r2SCAN gives ZnGeAsP (Cc, #9) a calculated least direct gap slope with log volume of -7.03 eV and a hydrostatic bulk modulus of 76.8 GPa.
r²SCAN+rVV10 predicts that CuAlTe2 (Pm) has a calculated least direct gap slope with log volume of 1.26 eV and a hydrostatic bulk modulus of 20.3 GPa.